Simulation summary

Formula	Space group	Case	Method	Calculated optical absorption edge minus bandgap (with SOC) [eV]	Refractive index n at 589 nm (with SOC)	Optical birefringence at λ = 589 nm with spin-orbit interaction
As3CdCuK2Si	Pm	gap: HSE06, wavelength: 589, thickness: 500	an independent-particle absorption spectrum with spin-orbit coupling (r²SCAN, with HSE06's shift)	0.39	3.34	1.817
ScAlTeO6	P42nm	gap: HSE06, wavelength: 589, thickness: 500	an independent-particle absorption spectrum with spin-orbit coupling (r²SCAN, with HSE06's shift)	0.68	1.94	0.098
sillenite Bi12O20Ti	-	gap: HSE06, wavelength: 589, thickness: 500	an independent-particle absorption spectrum with spin-orbit coupling (r²SCAN, with HSE06's shift)	0.28	2.50	0.000
AuO3Sr2	C2/m	gap: HSE06, wavelength: 589, thickness: 500	an independent-particle absorption spectrum with spin-orbit coupling (r²SCAN, with HSE06's shift)	0.10	3.06	1.898